compound & space group & system & method & remark & result \\
\hline
trigonal Ge2SbAlTe5 & P3m1 & I dopant on a Te site (I(Te)) (next to 6 Ge), site fraction 1/20 & rev-vdW-DF2 & doubtful & total spin moment per cell 0.071 μB; largest atomic spin magnetic moment 0.002 μB \\
In2GeSiO7 & Cm & neutral In vacancy, 33-atom cell & RPBE & - & total spin moment per cell 3 μB; largest atomic spin magnetic moment 0.349 μB \\
InAlN2 & P3m1 & neutral In vacancy (site 3 of 3), 36-atom cell & DFT (PBE) & - & total spin moment per cell 2.904 μB \\
β-silicon nitride & P6_3/m & C dopant on a N site (C(N)) (site 2 of 2), site fraction 1/16 & DFT-LDA & - & total spin moment per cell 1 μB; largest atomic spin magnetic moment 0.703 μB \\
SnGeSi & P3m1 & As substituting for Ge (site 4 of 4), 8.33% As & PBE+D3 & doubtful & total spin moment per cell 0.005 μB; largest atomic spin magnetic moment 0.000 μB \\
monoclinic SnGe2Si3N8 & Pm & neutral vacant Ge site (Va(Ge)) (site 1 of 2), 28-atom supercell & r2SCAN meta-GGA & - & total spin moment per cell 4 μB; largest atomic spin magnetic moment 0.739 μB \\
trigonal BaCd2CSe & P3m1 & neutral Se-on-Cd antisite defect (Se(Cd)) (7-fold site), biaxially strained by -1% in the (0001) plane (ordered-cell indices), supercell of 30 atoms & WC & - & total spin moment per cell 2.025 μB; largest atomic spin magnetic moment 1.097 μB \\
GeSi5N8 & I-4 & C substituting for N (next to 1 Ge and 2 Si), 1 in 16 & PBE+D3(BJ) & - & total spin moment per cell 1 μB; largest atomic spin magnetic moment 0.521 μB \\
hexagonal Ge3Si3N8 & P-6 & C dopant on a N site (C(N)) (next to 3 Ge), site fraction 1/16 & DFT (PBEsol) & - & total spin moment per cell 1 μB; largest atomic spin magnetic moment 0.365 μB \\
tetragonal CdHfAs2O8 & I-4m2 & Ge dopant on an As site (Ge(As)) (site 1 of 2), site fraction 1/6 & revPBE & - & total spin moment per cell 0.999 μB; largest atomic spin magnetic moment 0.100 μB \\
SnGeS4 & - & Al dopant on a Ge site (Al(Ge)) in a sheet, 25% Al substitution & HSE06 hybrid DFT & doubtful & total spin moment per cell 1 μB \\
monoclinic Al3PAs2 & Cc & neutral vacant Al site (Va(Al)) (site 2 of 3), 36-atom supercell & PBE+D3(BJ) & doubtful: the moment doesn't fit the electron count, so bands are partly filled on this k-mesh & total spin moment per cell 1.333 μB; largest atomic spin magnetic moment 0.294 μB \\
trigonal TiSiC2 & P3m1 & Sc dopant on a Ti site (Sc(Ti)) (site 2 of 3), site fraction 1/9 & DFT-LDA & doubtful & total spin moment per cell 0.002 μB; largest atomic spin magnetic moment 0.000 μB \\
Al4PAs2Sb & P3m1 & neutral As vacancy (site 1 of 2), 32-atom cell & DFT (PBE) & doubtful & total spin moment per cell 0.332 μB; largest atomic spin magnetic moment 0.017 μB \\
rhombohedral YSc4N5 & R-3m & C dopant on a N site (C(N)) (site 1 of 3), site fraction 1/15 & RPBE & doubtful: the moment doesn't fit the electron count, so bands are partly filled on this k-mesh & total spin moment per cell 0.682 μB; largest atomic spin magnetic moment 0.338 μB \\
rhombohedral LiGdSe2 & R-3m & Zr dopant on a Gd site (Zr(Gd)), site fraction 1/7 & r2SCAN meta-GGA & - & total spin moment per cell 42.99 μB; largest atomic spin magnetic moment 6.800 μB \\